When c-Si is calculated with RPA@r²SCAN, the energy relative to the P43212 structure is -176.1 meV/atom.